Simulation summary

ruthenium monosilicide (#221), under equibiaxial tensile strain in the (111) plane, relaxed along the normal by r2SCAN meta-GGA (remark: past the first instability in r2SCAN) → average in-plane true stress at 18% biaxial strain 36.0 GPa, average in-plane true stress at 20% biaxial strain 36.2 GPa, average in-plane true stress at 22% biaxial strain 36.1 GPa, average in-plane true stress at 24% biaxial strain 35.6 GPa, average in-plane true stress at 26% biaxial strain 34.9 GPa